Calculated properties

| Formula | Space group | Case | Functional | Result | experiment |
|---|---|---|---|---|---|
| monoclinic Cr<sub>2</sub>F<sub>5</sub> | C2/c | - | r2SCAN+rVV10 | mass density 3.80 g cm⁻³; energy above the lowest-energy combination of other phases 39 meV/atom; E<sub>coh</sub> 4.65 eV/atom | - |
| Er3NiAl2Si3 | Amm2 | - | r²SCAN | mass density 7.21 g cm⁻³; energy above the lowest-energy combination of other phases 74 meV/atom; density of states at the Fermi level 0.46 per eV per atom | - |
| orthorhombic Br<sub>4</sub>InK | Pnna | - | r2SCAN+rVV10 | mass density 3.80 g cm⁻³; energy above the lowest-energy combination of other phases -3 meV/atom; E<sub>coh</sub> 2.92 eV/atom | - |
| KCr2F6 | I212121 | - | r2SCAN+U | mass density 2.74 g cm⁻³; energy above the lowest-energy combination of other phases 107 meV/atom | - |
| LuAu4 | I4/m | - | GGA-PBE | mass density 16.80 g cm⁻³; energy above the lowest-energy combination of other phases -27 meV/atom; E<sub>coh</sub> 3.85 eV/atom; density of states at the Fermi level 0.29 per eV per atom | - |
| monoclinic GePdTi | P2<sub>1</sub>/m | - | r²SCAN | mass density 8.10 g cm⁻³; energy above the lowest-energy combination of other phases 7 meV/atom; E<sub>coh</sub> 4.95 eV/atom; density of states at the Fermi level 0.34 per eV per atom | - |
| tetragonal O<sub>12</sub>Sr<sub>3</sub>V<sub>2</sub>W<sub>2</sub> | P4/mmm | - | r2SCAN+U | mass density 6.56 g cm⁻³; energy above the lowest-energy combination of other phases 71 meV/atom; density of states at the Fermi level 0.18 per eV per atom | - |
| FeBeB | Pnma | no spin | r²SCAN | mass density 5.68 g cm⁻³; E<sub>coh</sub> 5.07 eV/atom; density of states at the Fermi level 0.626 per eV per atom | - |
| triclinic AuBr<sub>3</sub>ClK | P-1 | - | r2SCAN+rVV10 | mass density 4.75 g cm⁻³; E<sub>coh</sub> 2.67 eV/atom | AuBr3ClK (phase not stated): density 4.57 g/cm³ (pycnometry) |
| tetragonal Bi<sub>2</sub>BrNdO<sub>4</sub> | P4/mmm | - | GGA-PBE | mass density 7.83 g cm⁻³ | - |
| monoclinic Al<sub>2</sub>Ni<sub>2</sub>O<sub>5</sub> | C2/m | - | r2SCAN+U | mass density 4.95 g cm⁻³; energy above the lowest-energy combination of other phases 39 meV/atom | - |
| monoclinic Rb2Mn2HF5 | No. 8 | - | r2SCAN+U | mass density 4.16 g cm⁻³; energy above the lowest-energy combination of other phases 16 meV/atom | - |